Calculated properties

An N atom (in F4H3MoN2; bonded to H, N and Mo) of the adsorbed product of the step N-MoF5* + N2H4 → N-MoF4(NHNH2)* + HF (earlier: MoF6 binds at N-H and loses F as HF) on β-Si3N4(0001) with 6.0 NH2 and 6.0 NH per nm² (coverage 0.67 per nm²) was studied in HSE06 ΔSCF on r2SCAN+rVV10 geometries (remark: its lab check passed, but had no case like this; the product may have lower forms; less sure, as electrons probably drifted into a level that the hole pulls down), where its N 1s binding energy (referenced to the vacuum level of the adsorbate-free surface, calibrated to one measured line) equals 403.10 eV and its N 1s binding energy shift relative to the substrate peak equals 2.66 eV.

Within PBEsol ΔSCF on r2SCAN+rVV10 geometries, an N atom (in C6H18HfN3; bonded to 2 C and Hf, and to Hf of the surface; one of 2 alike) of the adsorbed product of the step O-H* + HfCp(NMe2)3 → O-Hf(NMe2)3* + CpH on hydroxylated m-HfO2(-111) with terminal and bridging OH coverages of 2.3 and 2.3 nm⁻² (surface concentration Γ = 0.76 nm⁻²) (remark: its lab check passed, but had no case like this; the product may have lower forms) is found to have a N 1s binding energy (referenced to the vacuum level of the adsorbate-free surface, calibrated to one measured line) of 403.23 eV.

Within r2SCAN ΔSCF on r2SCAN+rVV10 geometries, an N atom (in C12H33N4Ti; bonded to 2 C and Ti; N-C 1.45 to 1.46 Å, N-Ti 1.90 Å; one of 2 alike) of reacted Ti(NEtMe)4 (turned into C12H33N4Ti (with H from the slab, on O)) on α-cristobalite SiO2(101) surface with 4.9 single silanol groups per nm² (surface concentration Γ = 0.61 nm⁻²) (remark: its lab check passed, but had no case like this; other products may be lower) is found to have a N 1s binding energy (referenced to the vacuum level of the adsorbate-free surface, calibrated to one measured line) of 402.93 eV.

An N atom (bonded to 2 H, and to 2 Ru of the surface) of intact adsorbed NH2 on clean Ru(0001) (surface concentration Γ = 0.99 nm⁻²) was studied in r2SCAN ΔSCF on r2SCAN+rVV10 geometries, where its E_B(N 1s) (E_F = 0, calibrated to one experimental line) equals 397.99 eV.

Within r2SCAN ΔSCF on r2SCAN+rVV10 geometries, an N atom (in NH2; bonded to 2 H, and to 2 Mo of the surface) of the adsorbed product of the step NH3 → NH2* + H* (NH3 dissociates at a bond to H) on clean Mo(110) (surface concentration Γ = 0.89 nm⁻²) (remark: the product may have lower forms) is found to have an E_B(N 1s) (E_F = 0, calibrated to one experimental line) of 398.01 eV.